DFT results

Within DFT-PBEsol, B at a (10-13)[1-210] STGB in hcp Ru (solute concentration per unit boundary area: 1.5 nm⁻²) (remark: the same calculation in r2SCAN missed its lab check) is found to have an E_seg at the most stable site (reference: most stable site in bulk Ru, negative = bound) of -2.07 eV.